First-principles data

At the MACE-MPA-0 (machine-learned potential) level, Sn₃Ga₂Ti₄Ge₃ (space group Cm) shows a Voigt–Reuss–Hill shear modulus of 66.13 GPa, a VRH Young's modulus of 165.0 GPa, a highest Γ-point phonon frequency of the simulation cell of 261.8 1/cm, an energy relative to the composition-weighted average of Ti₂GaGe₃ and Ti₂GaSn₃ in their Amm2 forms of 32.70 meV atom⁻¹, a Poisson's ratio ν_H in the Hill approximation of 0.248 and a v_L (polycrystal) of 5.288 km s⁻¹.

At the PET-OMat-S (machine-learned potential) level, RbNaHg2Br6 (space group R-3) shows a Voigt–Reuss–Hill shear modulus of 2.52 GPa, a VRH Young's modulus of 6.99 GPa, an elastic stiffness constant C11 of 18.20 GPa, an elastic stiffness constant C12 of 12.74 GPa, an elastic stiffness constant C13 of 4.62 GPa and an elastic stiffness constant C33 of 14.40 GPa.

According to EAM (force field), AlAuNiZr (space group P3̄m1) has a Voigt–Reuss–Hill shear modulus of 11.45 GPa, a VRH Young's modulus of 33.20 GPa, an elastic stiffness constant C11 of 114.8 GPa, an elastic stiffness constant C12 of 109.0 GPa, an elastic stiffness constant C13 of 92.71 GPa and an elastic stiffness constant C33 of 170.9 GPa.

At the SevenNet-0 (machine-learned potential) level, Hf₂MgO₅ (space group Cmcm) shows a Voigt–Reuss–Hill shear modulus of 59.15 GPa, a VRH Young's modulus of 155.6 GPa, a highest Γ-point phonon frequency of the simulation cell of 689.1 1/cm, a Poisson's ratio ν_H in the Hill approximation of 0.316, a v_L (polycrystal) of 5.565 km s⁻¹ and a speed of sound (shear waves, polycrystal) of 2.888 km s⁻¹.

According to EAM (force field), Co₁₂TiTa₃ (space group Immm) has a Voigt–Reuss–Hill shear modulus of 68.09 GPa, a VRH Young's modulus of 183.6 GPa, a highest Γ-point phonon frequency of the simulation cell of 335.4 1/cm, an energy relative to the composition-weighted average of TiCo₃ and TaCo₃ in their I4/mmm forms of -4.551 meV atom⁻¹, a Poisson's ratio ν_H in the Hill approximation of 0.348 and a v_L (polycrystal) of 5.194 km s⁻¹.

According to EAM (force field), Al₈Cu₂Ag₂Pt₃Ni (space group Fmm2) has a Voigt–Reuss–Hill shear modulus of 42.02 GPa, a VRH Young's modulus of 111.2 GPa, a highest Γ-point phonon frequency of the simulation cell of 314.2 1/cm, an energy relative to the composition-weighted average of Pt₂AgCuAl₄ and Ni₂AgCuAl₄ in their Pmm2 forms of -0.362 meV atom⁻¹, a Poisson's ratio ν_H in the Hill approximation of 0.323 and a v_L (polycrystal) of 4.402 km s⁻¹.

According to MACE-MPA-0 (machine-learned potential), double perovskite NbAlCa₂O₆ has a Voigt–Reuss–Hill shear modulus of 96.16 GPa, a VRH Young's modulus of 242.4 GPa, a Poisson's ratio ν_H in the Hill approximation of 0.261, a v_L (polycrystal) of 8.321 km s⁻¹, a speed of sound (shear waves, polycrystal) of 4.734 km s⁻¹ and a θ_D^el of 695.0 K.

At the r2SCAN meta-GGA level, ZrMgN₂ (space group R3̄m) shows a Voigt–Reuss–Hill shear modulus of 134.4 GPa, a VRH Young's modulus of 326.7 GPa, an elastic stiffness constant C11 of 449.3 GPa, an elastic stiffness constant C12 of 101.9 GPa, an elastic stiffness constant C13 of 67.46 GPa and an elastic stiffness constant C33 of 364.0 GPa.